DFT results

Boltzmann equation in the hybrid HSE06 run on B-type Gd2Si2O7 (remark: without scattering by spins) finished: lattice thermal conductivity anisotropy κ_max/κ_min at room temperature (HSE06) = 1.4, smallest eigenvalue of the HSE06 κl tensor at room temperature = 1.28 W/m-K
Boltzmann equation in the hybrid HSE06 run on Co3YO6 (space group C2/c) finished: lattice thermal conductivity anisotropy κ_max/κ_min at room temperature (HSE06) = 3.2, smallest eigenvalue of the HSE06 κl tensor at room temperature = 12.92 W/m-K, mode-averaged phonon linewidth normalized by frequency at room temperature with the HSE06 hybrid functional = 0.5 %, average lattice thermal conductivity at room temperature from the Boltzmann transport equation (HSE06) = 31.09 W/m-K
Boltzmann equation in the hybrid HSE06 run on V3AlO6F2 (space group C2/m) (remark: without scattering by spins) finished: lattice thermal conductivity anisotropy κ_max/κ_min at room temperature (HSE06) = 2.1, smallest eigenvalue of the HSE06 κl tensor at room temperature = 16.24 W/m-K, average lattice thermal conductivity at room temperature from the Boltzmann transport equation (HSE06) = 25.31 W/m-K